Calculated properties

According to DFT (r2SCAN), an O vacancy near the interface of SiO2 on Si3N4 (model 2) (at a depth of 5.4 Å in amorphous SiO$_{2}$ from interface 1, 2-fold coordinated by Si) (remark: one site in one model; a metastable level in HSE06; the carrier is trapped on other atoms nearby; its rebonding leaves an atom further out short of a bond; the same calculation in HSE06 missed its lab check) has an E$_{t}$ − E$_{v}$ (+2/+1), a-Si$_{3}$N$_{4}$ of 0.09 eV.